HSE06+SOC predicts that holes in Tl$_{3}$V$_{5}$O$_{14}$ (P31m, no. 157) has a max. power factor/τ (T = 300 K) of 17 ×10¹⁰ W/(m K² s), a max. power factor/τ (T = 600 K) of 28 ×10¹⁰ W/(m K² s) and a max. power factor/τ (T = 900 K) of 33 ×10¹⁰ W/(m K² s). r²SCAN predicts that YAl$_{2}$N$_{3}$ (Cmc2$_{1}$, no. 36) has a frequency of the strongest IR mode of 701 cm-1, an intensity of the strongest IR band of 1114 km/mol, an IR intensity summed over all modes of 6943 km/mol and a largest ω$_{LO}$ among the polar modes of 843 cm-1.